According to HSE06+D3, C₆H₁₆Ga₂Cl₄N₂ [P1̄] (on the lattice of C6H16Al2Cl4N2) has a mean distance to the closest neighbouring atom of 1.318 Å and a Ga-site bond length averaged over the 4 nearest neighbours of 2.071 Å.
At the r²SCAN level, BaPbMnO₄ [Fmm2] (on the lattice of BaCaMnO4) shows a mean distance to the closest neighbouring atom of 2.083 Å and a Pb-site bond length averaged over the 9 nearest neighbours of 2.644 Å.
At the GGA-PBEsol level, Co₃Ni₄ [I4/mmm] (+2.4% uniaxial strain along [001], other dimensions held) shows a mean distance to the closest neighbouring atom of 2.438 Å, a shortest Co nearest-neighbour distance of 2.438 Å and a maximum first-shell bond length around cobalt of 2.474 Å.
At the r²SCAN level, Pd₂Cu₁₃ [P1̄] (+3% biaxial strain in the (001) plane, other dimensions held) shows a mean distance to the closest neighbouring atom of 2.553 Å, a shortest Cu nearest-neighbour distance of 2.542 Å and a maximum first-shell bond length around copper of 2.768 Å.
At the GGA-PBEsol level, Fe₁₄AlSn [Cmmm] (+2% biaxial strain in the (010) plane, other dimensions held) shows a mean distance to the closest neighbouring atom of 2.454 Å, a shortest Al nearest-neighbour distance of 2.488 Å and a maximum first-shell bond length around aluminum of 2.967 Å.
According to r²SCAN, Fe₄Ir₂GaSn [P4̄m2] (on the lattice of Fe4Ir2GaGe) has a mean distance to the closest neighbouring atom of 2.541 Å and a Sn-site bond length averaged over the 8 nearest neighbours of 2.600 Å.
According to r²SCAN, InSb [Cmcm] (+4.5% shear strain between [010] and [100]) has a mean distance to the closest neighbouring atom of 2.963 Å, a shortest Sb nearest-neighbour distance of 2.855 Å and a maximum first-shell bond length around antimony of 4.080 Å.
At the HSE level, LuAlO3 [R3m] (on the lattice of BiAlO3) shows a mean distance to the closest neighbouring atom of 1.944 Å and a Lu-site bond length averaged over the 3 nearest neighbours of 2.255 Å.
According to r²SCAN, Ni₂PtAl₃ [Cmmm] (on the lattice of Ru2PtAl3) has a mean distance to the closest neighbouring atom of 2.559 Å and a Ni-site bond length averaged over the 14 nearest neighbours of 2.762 Å.
According to r²SCAN, NaCa₃Ta₄N₈ [R3̄m] (+1.5% uniaxial strain along [11-20], other dimensions held) has a mean distance to the closest neighbouring atom of 2.227 Å, a shortest Na nearest-neighbour distance of 2.455 Å and a maximum first-shell bond length around sodium of 2.471 Å.
At the r²SCAN level, W₃Mo₄ [Fmm2] (+1.6% uniaxial strain along [001], other dimensions held) shows a mean distance to the closest neighbouring atom of 2.740 Å, a shortest W nearest-neighbour distance of 2.740 Å and a maximum first-shell bond length around tungsten of 2.771 Å.
At the r²SCAN level, Hf₂Co [I4/mcm] (on the lattice of Ta2Co) shows a mean distance to the closest neighbouring atom of 2.553 Å and a Hf-site bond length averaged over the 15 nearest neighbours of 2.971 Å.
According to r²SCAN, Ga2SeSTe [Cc] (+1.5% shear strain between [010] and [001]) has a mean distance to the closest neighbouring atom of 2.387 Å, a shortest Ga nearest-neighbour distance of 2.296 Å and a maximum first-shell bond length around gallium of 2.571 Å.
At the HSE level, 2H-zinc(II) sulfide (+3.6% shear strain between [1-100] and [11-20]) shows a mean distance to the closest neighbouring atom of 2.342 Å, a shortest Zn nearest-neighbour distance of 2.342 Å and a maximum first-shell bond length around zinc of 2.357 Å.
At the r²SCAN level, CrTa4NbB6 [P2/m] (on the lattice of CrTa4NbC6) shows a mean distance to the closest neighbouring atom of 2.184 Å and a B-site bond length averaged over the 6 nearest neighbours of 2.218 Å.
According to r²SCAN, Cu₂ZnGeSTe₃ [Cm] (+2.4% biaxial strain in the (001) plane, other dimensions held) has a mean distance to the closest neighbouring atom of 2.443 Å, a shortest Cu nearest-neighbour distance of 2.310 Å and a maximum first-shell bond length around copper of 2.629 Å.